Simulation summary

Crystal & Method & TS Ti···N distance (bond cleavage) [angstrom] & Imaginary frequency of the transition state (magnitude, rigid slab) [1/cm] & Total net Bader charge of the adsorbed species in the TS geometry [e] & Zero-point energy contribution to the forward activation barrier [eV] \\
\hline
reaction Ti(NH3)CpCl* → TiCpCl* + NH3* on N/Ti-terminated TiN(100) & rev-vdW-DF2 & 2.73 & 65 & 0.02 & -0.03 \\